First-principles data

Within HSE06 (relaxed in HSE06) + transition-state theory with r²SCAN prefactors, O vacancy in low-density a-InGaZnO4 (density 4.75 g/cm³) (structure 2, 168 atoms per cell) (remark: a learned potential made the glass; not checked against measurements; the highest saddle's energy is only estimated) is found to have a log D (base 10, D in cm²/s) at 100 °C with E_F pinned at the CBM and trapping in the 0 charge state of -30.8, a log D (base 10, D in cm²/s) at 200 °C with E_F pinned at the CBM and trapping in the 0 charge state of -24.2, a log D (base 10, D in cm²/s) at 300 °C with E_F pinned at the CBM and trapping in the 0 charge state of -19.9 and a log D (base 10, D in cm²/s) at 400 °C with E_F pinned at the CBM and trapping in the 0 charge state of -16.9.